Simulation summary

At the G0W0@ωB97X-D3(BJ)//ωB97X-D3(BJ) level, gaseous SePh2 (name: diphenylselenium) shows an electron binding energy of occupied level 13, numbered downward from the highest with degenerate levels taken together of 15.3 eV, an electron binding energy of occupied level 14, numbered downward from the highest with degenerate levels taken together of 15.5 eV, an electron binding energy of occupied level 15, numbered downward from the highest with degenerate levels taken together of 17.1 eV, an electron binding energy of occupied level 16, numbered downward from the highest with degenerate levels taken together of 18.8 eV and an electron binding energy of occupied level 17, numbered downward from the highest with degenerate levels taken together of 19.6 eV. At the G0W0@ωB97X-D3(BJ)//ωB97X-D3(BJ) level, gaseous POCl2 (name: dichlorooxophosphorus) (remark: not checked against measurements) shows an electron binding energy of occupied level 13, numbered downward from the highest with degenerate levels taken together of 16.0 eV, an electron binding energy of occupied level 14, numbered downward from the highest with degenerate levels taken together of 16.3 eV, an electron binding energy of occupied level 15, numbered downward from the highest with degenerate levels taken together of 19.1 eV, an electron binding energy of occupied level 16, numbered downward from the highest with degenerate levels taken together of 19.7 eV, an electron binding energy of occupied level 17, numbered downward from the highest with degenerate levels taken together of 26.3 eV and an electron binding energy of occupied level 18, numbered downward from the highest with degenerate levels taken together of 27.2 eV. At the G0W0@ωB97X-D3(BJ)//ωB97X-D3(BJ) level, gaseous Ir(OAc) (name: (acetato)iridium) (remark: not checked against measurements; a ground state's spin is unsure) shows an electron binding energy of occupied level 13, numbered downward from the highest with degenerate levels taken together of 14.0 eV, an electron binding energy of occupied level 14, numbered downward from the highest with degenerate levels taken together of 14.6 eV, an electron binding energy of occupied level 15, numbered downward from the highest with degenerate levels taken together of 16.0 eV, an electron binding energy of occupied level 16, numbered downward from the highest with degenerate levels taken together of 16.3 eV, an electron binding energy of occupied level 17, numbered downward from the highest with degenerate levels taken together of 16.6 eV and an electron binding energy of occupied level 18, numbered downward from the highest with degenerate levels taken together of 18.4 eV. At the G0W0@ωB97X-D3(BJ)//ωB97X-D3(BJ) level, gaseous FeCpCl(CO) (name: carbonylchloro(cyclopentadienyl)iron) (remark: not checked against measurements; a ground state's spin is unsure) shows an electron binding energy of occupied level 13, numbered downward from the highest with degenerate levels taken together of 11.0 eV, an electron binding energy of occupied level 14, numbered downward from the highest with degenerate levels taken together of 11.3 eV, an electron binding energy of occupied level 15, numbered downward from the highest with degenerate levels taken together of 11.4 eV, an electron binding energy of occupied level 16, numbered downward from the highest with degenerate levels taken together of 13.9 eV, an electron binding energy of occupied level 17, numbered downward from the highest with degenerate levels taken together of 14.3 eV and an electron binding energy of occupied level 18, numbered downward from the highest with degenerate levels taken together of 14.6 eV.